Simulation summary

[PBE+D3(BJ)] orthorhombic AlB₇As₈ [Imm2] (remark: doubtful: the gap is so narrow that the bands may be inverted): electron effective mass m* = 0.29 m0
[WC] tetragonal dicobalt arsenide [P4/nmm]: magnetic moment per atom = 0.25 μB/atom
[PET-OMAD-S (machine-learned potential)] Hf3TiO8 [P-43m]: average volume per atom = 10.5 Å³/atom
[HSE06@PBE] Ga2B2N3As [Pmm2], at 2 GPa: calculated minimum direct band gap = 2.231 eV
[r²SCAN] CaFe2Nb2O9 [Cmc21]: magnetic moment per atom = 0.00 μB/atom
[PW91] Sr2HfNbO6 [I4/m]: average volume per atom = 13.7 Å³/atom
[GGA-PBE] monoclinic CdZnSeTe [Pm], -2% biaxial strain in the (001) plane: hole conductivity effective mass (directional harmonic mean) = 0.193 m0, energy relative to the unstrained structure = 5.752 meV atom⁻¹, average in-plane stress (tensile positive) = -1.483 GPa
[GGA-PBEsol] tetragonal yttrium orthotantalate [P4̄m2] (remark: without LO-TO splitting): ω_max(Γ) = 664 cm-1 [measured: YTaO4 (M fergusonite (monoclinic)): highest zone-centre phonon 825 cm⁻¹ (Raman-active modes only, Raman spectroscopy)]
[PBE+D3(BJ)] trigonal SnTaS₂Se₂ [P3m1]: D_calc = 6.746 g/cm3, average distance from each atom to its closest neighbor = 2.583 angstrom, lattice parameter a = 3.497 angstrom, unit cell dimension c = 12.13 angstrom, average distance from the Ta site to its 6 nearest neighbors = 2.563 angstrom
[r²SCAN] 4H-zinc(II) sulfide (remark: doubtful: it includes the strain energy of another functional's geometry): E − E(R3m) = 0.65 meV atom⁻¹
[LAK] tetragonal Ti₂HfCN₂ [I4/mmm] (remark: doubtful: it includes the strain energy of another functional's geometry): E_f = -1.53 eV per atom
[GW (G0W0@PBE)] monoclinic GeSi₂O₆ [C2]: calculated band gap E_g = 7.66 eV